When the Fe_Sn defect in rutile SnO2 (charge +1, spin 3/2, about D2h symmetry, nucleus: Sn with 6 O at 2.04 to 2.12 Å, 3.17 Å from the atom with the most spin, mean of 2 alike) is calculated with HSE06 hybrid DFT (remark: the ground state is unsure; the isotropic part lacks core polarization), the principal ¹¹⁹Sn hyperfine coupling constant of smallest magnitude is -80.0 MHz, the intermediate-magnitude principal value of the ¹¹⁹Sn hyperfine tensor is -80.3 MHz and the largest-magnitude ¹¹⁹Sn A-tensor principal component is -91.9 MHz.